{"formula": "Sc4NiCu2Al", "sg": "R-3m, no. 166", "xc": "r2SCAN meta-GGA", "ε″ (interband, 0.5 eV)": 56, "ε″ (interband, 0.75 eV)": 33, "ε″ (interband, 1 eV)": 21, "ε″ (interband, 1.25 eV)": 13, "ε″ (interband, 1.5 eV)": 11, "ε″ (interband, 2 eV)": 11}
{"formula": "Dy5S7", "sg": "C2/m, no. 12", "xc": "r2SCAN meta-GGA", "stiffness matrix element C44 [GPa]": 27.9, "stiffness matrix element C55 [GPa]": 42.3, "stiffness matrix element C66 [GPa]": 60.1, "stiffness matrix element C15 [GPa]": -6.5, "stiffness matrix element C25 [GPa]": -2.4, "stiffness matrix element C35 [GPa]": 1.0}
{"formula": "YAgIn3", "sg": "I4mm, no. 107", "xc": "r2SCAN meta-GGA", "principal EFG component V_zz at the Y site [×10²¹ V/m²]": 4.75, "Y quadrupolar asymmetry parameter η_Q": 0.00, "principal EFG component V_zz at the Ag site [×10²¹ V/m²]": -2.42, "Ag quadrupolar asymmetry parameter η_Q": 0.00}
{"formula": "iron(III) oxyfluoride", "sg": "Pmn2_1, no. 31", "xc": "r2SCAN+U", "electron effective mass along the a axis [m0]": 9.1, "electron m* (∥ c) [m0]": 14, "electron m* (∥ b) [m0]": 44}